DFT results

Task: estimate the r²SCAN+rVV10 result for C2H7GdO8S (P-1).
Answer: exfoliation energy 31.0 meV/Å², exfoliation energy 36 meV/atom, exfoliation energy without relaxing the layer 46.4 meV/Å² and layer ionisation energy 6.91 eV

Q: What does r²SCAN+rVV10 give for CrSI (Pmmn)?
A: The exfoliation energy is 15.6 meV/Å², the exfoliation energy is 45 meV/atom and the layer ionisation energy is 6.01 eV.

Task: estimate the r²SCAN+rVV10 result for Te2Se (Pnnm).
Answer: exfoliation energy 20.7 meV/Å², exfoliation energy 138 meV/atom and exfoliation energy from a better stacking 25.6 meV/Å²

Task: estimate the r²SCAN+rVV10 result for nickel gallium sulfide (P-3m1).
Answer: exfoliation energy 16.3 meV/Å², exfoliation energy 26 meV/atom, layer ionisation energy 4.85 eV, layer electron affinity 3.66 eV and layer thickness between outermost nuclei 8.84 Å

Task: estimate the r²SCAN+rVV10 result for RaPbF4 (P4/nmm).
Answer: exfoliation energy 21.0 meV/Å², exfoliation energy 36 meV/atom and layer ionisation energy 5.91 eV

Q: What does r²SCAN+rVV10 give for Pd2IrSe6 (C2/m)?
A: The exfoliation energy is 40.9 meV/Å², the exfoliation energy is 164 meV/atom, the layer states at Fermi level is 0.49 per eV per atom, the layer work function is 5.68 eV and the layer thickness between outermost nuclei is 2.74 Å.

Q: What does r²SCAN+rVV10 give for Cs2RbO (C2/m)?
A: The exfoliation energy is 14.1 meV/Å², the exfoliation energy is 86 meV/atom, the layer states at Fermi level is 0.68 per eV per atom, the layer work function is 2.14 eV and the layer thickness between outermost nuclei is 3.32 Å.

Q: What does r²SCAN+U+rVV10 give for CoHfCl6 (C2/c)?
A: The exfoliation energy is 12.0 meV/Å², the exfoliation energy is 50 meV/atom and the layer ionisation energy is 8.01 eV.

Task: estimate the r²SCAN+rVV10 result for SmSI (R-3m) (remark: 4f levels left out).
Answer: exfoliation energy 12.1 meV/Å², exfoliation energy 36 meV/atom, layer ionisation energy 6.63 eV and layer electron affinity 3.70 eV

Task: estimate the r²SCAN+rVV10 result for zirconium molybdate (P-3m1).
Answer: exfoliation energy 29.4 meV/Å², exfoliation energy 81 meV/atom, layer ionisation energy 9.17 eV and layer electron affinity 5.43 eV

Q: What does r²SCAN+rVV10 give for InSnS3 (P-31m)?
A: The exfoliation energy is 14.1 meV/Å², the exfoliation energy is 52 meV/atom and the exfoliation energy from a better stacking is 20.6 meV/Å².

Q: What does r²SCAN+rVV10 give for TlHgBr3 (P21/m)?
A: The exfoliation energy is 19.8 meV/Å², the exfoliation energy is 77 meV/atom and the layer ionisation energy is 6.94 eV.

Task: estimate the r²SCAN+rVV10 result for CeGdGa2I2 (P3m1).
Answer: exfoliation energy 14.3 meV/Å², exfoliation energy 37 meV/atom, layer step in vacuum level 0.02 eV and layer thickness between outermost nuclei 8.27 Å

Q: What does r²SCAN+rVV10 give for C7H8KNO3 (P21/c)?
A: The exfoliation energy is 13.5 meV/Å², the exfoliation energy is 9 meV/atom, the layer ionisation energy is 4.97 eV, the layer electron affinity is 1.41 eV and the layer thickness between outermost nuclei is 14.83 Å.

Q: What does r²SCAN+rVV10 give for MoO3 (P21/m)?
A: The exfoliation energy is 25.0 meV/Å², the exfoliation energy is 45 meV/atom, the layer ionisation energy is 8.86 eV and the layer electron affinity is 6.65 eV.

Q: What does r²SCAN+rVV10 give for CaPdCl6 (P-31c)?
A: The exfoliation energy is 11.2 meV/Å², the exfoliation energy is 51 meV/atom, the exfoliation energy from a better stacking is 11.5 meV/Å² and the layer ionisation energy is 8.21 eV.

Q: What does r²SCAN+rVV10 give for KCl5 (Cm)?
A: The exfoliation energy is 10.6 meV/Å², the exfoliation energy is 40 meV/atom, the layer ionisation energy is 7.45 eV and the layer electron affinity is 4.39 eV.

Q: What does r²SCAN+rVV10 give for HfSeS (P21/m)?
A: The exfoliation energy is 17.6 meV/Å², the exfoliation energy is 69 meV/atom and the exfoliation energy from a better stacking is 17.9 meV/Å².

Q: What does r²SCAN+rVV10 give for lead metavanadate (C2/m)?
A: The exfoliation energy is 49.2 meV/Å², the exfoliation energy is 77 meV/atom and the exfoliation energy without relaxing the layer is 67.9 meV/Å².

Q: What does r²SCAN+rVV10 give for TaSeS (P-3m1)?
A: The exfoliation energy is 22.4 meV/Å², the exfoliation energy is 74 meV/atom, the exfoliation energy from a better stacking is 23.0 meV/Å², the layer states at Fermi level is 0.52 per eV per atom and the layer step in vacuum level is 0.22 eV.

Q: What does r²SCAN+rVV10 give for Li2AmBr6 (P-31m)?
A: The exfoliation energy is 11.9 meV/Å², the exfoliation energy is 54 meV/atom and the layer ionisation energy is 7.24 eV.

Task: estimate the r²SCAN+rVV10 result for ScTeCl (Pmmn).
Answer: exfoliation energy 12.6 meV/Å², exfoliation energy 47 meV/atom and exfoliation energy from a better stacking 13.3 meV/Å²

Q: What does r²SCAN+rVV10 give for CoPaTe2 (R3m)?
A: The exfoliation energy is 19.6 meV/Å², the exfoliation energy is 80 meV/atom and the exfoliation energy from a better stacking is 20.4 meV/Å².

Q: What does r²SCAN+U+rVV10 give for Mn2IBr3 (P-3m1)?
A: The exfoliation energy is 12.2 meV/Å², the exfoliation energy is 54 meV/atom and the layer ionisation energy is 6.45 eV.

Q: What does r²SCAN+rVV10 give for SrPb2As2 (R-3m)?
A: The exfoliation energy is 28.0 meV/Å², the exfoliation energy is 89 meV/atom, the layer ionisation energy is 3.95 eV and the layer electron affinity is 2.88 eV.

Q: What does r²SCAN+rVV10 give for Ba2RhGe (R3m)?
A: The exfoliation energy is 34.9 meV/Å², the exfoliation energy is 144 meV/atom, the layer states at Fermi level is 0.81 per eV per atom, the layer work function is 2.63 eV and the layer net moment is 0.60 μB per formula unit.

Task: estimate the r²SCAN+rVV10 result for AuNb2S6 (C2/m).
Answer: exfoliation energy 22.5 meV/Å², exfoliation energy 76 meV/atom, layer states at Fermi level 0.21 per eV per atom, layer work function 5.36 eV and layer thickness between outermost nuclei 3.70 Å

Task: estimate the r²SCAN+rVV10 result for NbBS (P-3m1).
Answer: exfoliation energy 24.5 meV/Å², exfoliation energy 36 meV/atom, exfoliation energy from a better stacking 25.1 meV/Å², layer states at Fermi level 0.20 per eV per atom and layer work function 5.81 eV

Q: What does r²SCAN+rVV10 give for Ta2Te2Se (C2/m)?
A: The exfoliation energy is 24.2 meV/Å², the exfoliation energy is 86 meV/atom, the layer states at Fermi level is 0.24 per eV per atom, the layer band overlap is 0.10 eV and the layer work function is 4.86 eV.

Q: What does r²SCAN+rVV10 give for AlSbSe3 (Cmc21)?
A: The exfoliation energy is 19.7 meV/Å², the exfoliation energy is 99 meV/atom and the exfoliation energy from a better stacking is 21.3 meV/Å².

Task: estimate the r²SCAN+rVV10 result for Sr7CaN3 (P3m1).
Answer: exfoliation energy 64.3 meV/Å², exfoliation energy 301 meV/atom, exfoliation energy from a better stacking 66.1 meV/Å², layer states at Fermi level 0.46 per eV per atom and layer work function 3.38 eV

Task: estimate the r²SCAN+rVV10 result for ZrTiSe4 (C2/m).
Answer: exfoliation energy 20.2 meV/Å², exfoliation energy 79 meV/atom, layer ionisation energy 5.63 eV and layer electron affinity 5.46 eV